## ScPt2Zn in Fm-3m
DFT (r2SCAN) results
net magnetic moment: 0.00 μB per atom

## K2ZnSnSe4 in I-42m
DFT (r2SCAN) results
net magnetic moment: 0.00 μB per atom

## V(OH)F in R3m
r2SCAN+rVV10 results
net magnetic moment: 0.00 μB per atom

## LiPtAl2 in Fm-3m
DFT (r2SCAN) results
net magnetic moment: 0.00 μB per atom

## NiCr2O7 in P21/c
r2SCAN+U results
net magnetic moment: 0.20 μB per atom

## Ru2VGa in Fm-3m
DFT (r2SCAN) results
net magnetic moment: 0.00 μB per atom

## HgSnSe2 in P3m1
r2SCAN+rVV10 results
net magnetic moment: 0.00 μB per atom

## Y3CuH4 in P4/mmm
MS2 results
net magnetic moment: 0.00 μB per atom

## Zn2SbI in I-42d
HSE06+D3 results
net magnetic moment: 0.00 μB per atom

## Ge3Si in P3m1
hybrid DFT (HSE06) results
net magnetic moment: 0.00 μB per atom

## Ge2Br in P-3m1
rev-vdW-DF2 results
net magnetic moment: 0.00 μB per atom

## Zn2MnO3 in Cmc21
HSE06+D3 results
net magnetic moment: 0.00 μB per atom

## Mg2HgTe3 in Fdd2
DFT (r2SCAN) results
net magnetic moment: 0.00 μB per atom

## Ti4Ag3 in I4/mmm
DFT (r2SCAN) results
net magnetic moment: 0.00 μB per atom

## LaZnGa2AlP4O in P3m1
DFT-PBEsol results
net magnetic moment: 0.00 μB per atom

## RaPtBi in P-6m2
r2SCAN+rVV10 results
net magnetic moment: 0.00 μB per atom